First-principles data

bixbyite In2O3 (space group Ia-3), Ir on In's site, charge +3, spin 3/2, on the In site with 6 O at a mean 2.18 Å, about S6 symmetry, nucleus: In with 6 O at 2.16 to 2.24 Å, 5.08 Å from the atom with the most spin, mean of 6 alike; PBEsol on HSE06 geometries (remark: the isotropic part lacks core polarization); A_iso(¹¹⁵In): -4.40 MHz; anisotropic ¹¹⁵In hyperfine interaction constant b (A∥ = a + 2b): 0.10 MHz
zinc blende indium monophosphide (space group F-43m), vacancy-Se pair (VIn–SeP), charge -1, spin 1/2, about Cs symmetry, nucleus: In with 4 P at 2.53 to 2.60 Å, 6.39 Å from the atom with the most spin, mean of 2 alike; PBEsol on HSE06 geometries (remark: the isotropic part lacks core polarization); A_iso(¹¹⁵In): 29.6 MHz; anisotropic ¹¹⁵In hyperfine interaction constant b (A∥ = a + 2b): 5.22 MHz